r2SCAN meta-GGA predicts that the 90 O atoms in amorphous oxide with a metal composition of In:Ga:Zn = 1:1:2 (quenched structure 5, no defects) (remark: not checked against measurements; a learned potential made the glass) has a standard deviation over atoms of the initial-state O 1s shift of 0.36 eV, a lowest initial-state O 1s binding-energy shift (relative to their mean) of -0.75 eV and a highest initial-state O 1s binding-energy shift (relative to their mean) of 0.72 eV.
PBEsol on HSE06 geometries predicts that the mean line of the regular O atoms inside the amorphous SiO2 on the channel's upper face in a stack of HfO2/SiO2 on Si(001) (model 2) (remark: one small model of the interface) has a standard deviation over atoms of the initial-state O 1s shift of 0.13 eV.
r2SCAN meta-GGA gives the 96 O atoms in low-density a-InGaZnO4 (ρ = 4.75 g/cm³) (quenched structure 1, no defects) (remark: not checked against measurements; a learned potential made the glass) a standard deviation over atoms of the initial-state O 1s shift of 0.39 eV, a lowest initial-state O 1s binding-energy shift (relative to their mean) of -0.77 eV and a highest initial-state O 1s binding-energy shift (relative to their mean) of 1.22 eV.
PBEsol on r2SCAN geometries gives the mean line of the regular O atoms 3 to 5.5 Å from the metal in the monoclinic HfO2(010) in a stack of monoclinic HfO2(010) between Mo(110) electrodes (remark: one small model of the interface) a standard deviation over atoms of the initial-state O 1s shift of 0.32 eV.